DFT results

intermetallic Ca2In (P6_3/mmc) was studied in DFT-r2SCAN, where its imaginary part of the interband dielectric function at 0.5 eV equals 18, its imaginary part of the interband dielectric function at 0.75 eV equals 25, its imaginary part of the interband dielectric function at 1 eV equals 24, its imaginary part of the interband dielectric function at 1.25 eV equals 24, its imaginary part of the interband dielectric function at 1.5 eV equals 26 and its imaginary part of the interband dielectric function at 2 eV equals 14.
Within DFT-r2SCAN, the lanthanum platinum silicide La3Pt2Si3 (Cmcm) is found to have a ρλ along the worst axis of 76.3 ×10⁻¹⁶ Ω m².
Within DFT-r2SCAN, Y4N3F (Cmmm) is found to have a 4d-projected local density of states at the Fermi level per eV per yttrium atom of 0.49, a 2p-projected local density of states at the Fermi level per eV per nitrogen atom of 0.059 and a 2p-projected local density of states at the Fermi level per eV per fluorine atom of 0.041.
Within r²SCAN+rVV10, NaAgMnTe2 (P3m1) is found to have a K/μ of 2.32, a longitudinal sound velocity of 3.04 km/s, a shear wave velocity of 1.59 km/s, an average elastic wave velocity vm of 1.78 km/s, a Debye temp. of 177 K and a minimal lattice thermal conductivity (k_min) of 0.39 W m-1 K-1.
La2NiPdC (P4/mmm) was studied in DFT-r2SCAN, where its L* (CIELAB colour) equals 78, its color coordinate a* equals -4, its CIELAB b* equals 7 and its chroma C* equals 8.
ordered Hf0.5Ti1.5Fe (P4/mmm) was studied in DFT-r2SCAN, where its mean atomic volume equals 15.4 Å³ per atom.
intermetallic YCoRuGa2 (I-4m2) was studied in DFT-r2SCAN, where its imaginary part of the interband dielectric function at 3 eV equals 10 and its imaginary part of the interband dielectric function at 5 eV equals 6.1.
Within DFT-r2SCAN, intermetallic Sr3MgZn8 (R3m) is found to have an imaginary part of the interband dielectric function at 0.5 eV of 131, an imaginary part of the interband dielectric function at 0.75 eV of 68, an imaginary part of the interband dielectric function at 1 eV of 47, an imaginary part of the interband dielectric function at 1.25 eV of 36, an imaginary part of the interband dielectric function at 1.5 eV of 29 and an imaginary part of the interband dielectric function at 2 eV of 18.
the hafnium selenide Hf3Se4 (C2/m) was studied in DFT-r2SCAN, where its reflectivity (450 nm) equals 24 %, its reflectivity (550 nm) equals 24 %, its reflectivity (633 nm) equals 38 % and its reflectivity (650 nm) equals 43 %.
Within DFT-r2SCAN, intermetallic MgPdPt2 (P4/mmm) is found to have a bare Drude plasma energy of 6.32 eV, a smallest principal value of unscreened ħω_p of 6.06 eV, a plasmonic FOM (−Re ε/Im ε) at 633 nm of 0.49, a solar absorptivity of the opaque material of 30 %, a luminous transmittance T_lum for a 10 nm thin film of 22 % and a mean imaginary part of the interband dielectric function from 800 to 2500 nm of 36.
Within DFT-r2SCAN, Mg5(BO3)3F (Pnma) is found to have a C11 of 210 GPa, a C12 of 79.6 GPa, a C13 of 73.0 GPa, a C22 of 237 GPa, a C23 of 70.8 GPa and a C33 of 313 GPa.
Within DFT-r2SCAN, TiNbB2 (Amm2) is found to have an absolute value of eQV_zz/h at the niobium nucleus of 30.9 MHz and a highest NQR transition frequency for Nb of 4.91 MHz.
the cesium zinc iodide Cs2Zn3I8 (Cm) was studied in r²SCAN+rVV10, where its electric field gradient Vzz at Cs equals 4.58 ×10²¹ V/m², its Cs-site field-gradient asymmetry parameter equals 0.48, its absolute value of eQV_zz/h at the cesium nucleus equals 0.379 MHz and its highest NQR transition frequency for Cs equals 0.079 MHz.
Within r²SCAN+U, Ag3MnF8 (C222) is found to have a 4d-projected local density of states at the Fermi level per eV per silver atom of 1.26, a 3d-projected local density of states at the Fermi level per eV per manganese atom of 0.070 and a 2p-projected local density of states at the Fermi level per eV per fluorine atom of 0.22.
Within DFT-r2SCAN, intermetallic Y3In (I4/mmm) is found to have a formation enthalpy of -0.31 eV/atom.
Within DFT-r2SCAN, Ti2W (I4/mmm) is found to have a L* (CIELAB colour) of 77, a color coordinate a* of 3, a CIELAB b* of 1 and a chroma C* of 3.
intermetallic Ba2ZnIn3Al4 (P-4m2) was studied in DFT-r2SCAN, where its mean atoms-in-molecules (AIM) charge on Ba equals 1.20 e, its mean atoms-in-molecules (AIM) charge on Zn equals -0.56 e, its mean atoms-in-molecules (AIM) charge on In equals -1.06 e and its mean atoms-in-molecules (AIM) charge on Al equals 0.34 e.
Within DFT-r2SCAN, intermetallic La4MnGa12 (Im-3m) is found to have a magnetic moment per atom of 0.00 μ_B/atom.
Within DFT-r2SCAN, ordered TaGa0.5Al0.5 (Cmcm) is found to have a ρλ along the worst axis of 30.3 ×10⁻¹⁶ Ω m².
the bismuth nickel palladium oxide Bi2NiPdO6 (P2_1/c) was studied in r²SCAN+U, where its magnetic moment per atom equals 0.00 μ_B/atom.
Within DFT-r2SCAN, intermetallic MnNi4Zn5 (P4/mmm) is found to have a C11 of 206 GPa, a C12 of 76.0 GPa, a C13 of 132 GPa, a C33 of 161 GPa, a C44 of 112 GPa and a C66 of 75.1 GPa.
Within DFT-r2SCAN, intermetallic Mn2Co4Zn3 (P-3m1) is found to have a mean atoms-in-molecules (AIM) charge on Mn of 0.46 e, a mean atoms-in-molecules (AIM) charge on Co of -0.26 e and a mean atoms-in-molecules (AIM) charge on Zn of 0.04 e.
Ta2Fe3Al (P63/mmc) was studied in DFT-r2SCAN, where its maximum sphere-projected spin moment equals 2.16 μ_B and its stabilization energy of the best altermagnetic state over the best competing magnetic state equals -264 meV per magnetic atom.
Within r²SCAN shifted to the HSE06 gap, Li3Al3SiO8 (R-3m) is found to have an ordinary refractive index at 589 nm of 1.68 and a nc(589 nm) of 1.65.
Within DFT-r2SCAN, RbInW2O8 (P-3m1) is found to have a CBM effective mass of 5.90 m_0.
Zr3Fe4Si4 (Immm) was studied in DFT-r2SCAN, where its minimum Fe–Si interatomic distance equals 2.37 Å and its minimum Zr–Si interatomic distance equals 2.77 Å.
Within DFT-r2SCAN, intermetallic LaNbGa (P4/nmm) is found to have an avg. Bader vol. (La) of 27.4 Å3, an avg. Bader vol. (Nb) of 19.7 Å3 and an avg. Bader vol. (Ga) of 27.2 Å3.
K2SbO2(PO4) (Pnma) was studied in DFT-r2SCAN, where its bulk modulus B0 equals 46 GPa.
Within r²SCAN+rVV10, Tb4OsBr4 (C2/c) is found to have an energy spacing of the two uppermost valence bands of 0.00 eV.
Within r²SCAN+rVV10, the gallium tin bismuth telluride GaSnBiTe (R3m) is found to have a formation enthalpy of -0.13 eV/atom.
zinc-blende MnS was studied in DFT-r2SCAN, where its mean atoms-in-molecules (AIM) charge on Mn equals 1.22 e and its mean atoms-in-molecules (AIM) charge on S equals -1.22 e.
Within DFT-r2SCAN, HfRu6Al5 (Immm) is found to have a 5d-projected local density of states at the Fermi level per eV per hafnium atom of 0.19, a 4d-projected local density of states at the Fermi level per eV per ruthenium atom of 1.30 and a 3p-projected local density of states at the Fermi level per eV per aluminum atom of 0.17.